DFT results

r²SCAN predicts that a Si dangling bond with two Si back bonds and one O back bond near the Si(001)/Al2O3 interface after F addition (0.6 Å into the Si from interface 2, the lower (001) face of Si against Al2O3) (remark: one site in one model; the site was built around H, so may be tight; a lower structure may be missing; not checked against measurements) has a F binding energy for a Fermi level at the top of the Si valence band, measured from interstitial F lying 8.0 Å into the Si (positive means bound) of 3.04 eV, a binding energy with respect to the fluorine interstitial 8.0 Å deep in the silicon (positive when bound) for a Fermi level in the middle of the silicon band gap of 3.32 eV and an energy cost of moving the bound F to an interstitial site 8.0 Å into the Si when the Fermi level lies at the Si conduction band minimum (CBM) of 2.95 eV.